Calculated properties

Crystal & System & Theory & Remark & Result \\
\hline
amorphous Y2O3 & reaction Y-O + HF → Y-F + H-O of one molecule with one Y-O bond, at one 2.32 Å bond picked for a low transition state, with the attacked Y bonded to 6 O, and the leaving O to 3 Y at angles of 96° and 131° to the bond, in the product & r2SCAN+rVV10 & a learned potential made the glass; other bonds change too; the molecule falls apart with no barrier & net atomic charge on the attacked Y (Bader) 2.19 e; Bader effective charge of the departing O atom -1.44 e; q_Bader(F of the molecule) -0.84 e; net Bader charge on the transferring H 0.66 e \\
amorphous Y2Si2O7 & reaction Y-O + H2O → Y-OH + H-O of one molecule with one Y-O bond, at one 2.32 Å bond picked for a low transition state, with the attacked Y bonded to 8 O, and the leaving O to 1 Si and 2 Y at angles of 100° and 163° to the bond, before the molecule comes & r2SCAN+rVV10 & a learned potential made the glass & net atomic charge on the attacked Y (Bader) 2.32 e; Bader effective charge of the departing O atom -1.56 e \\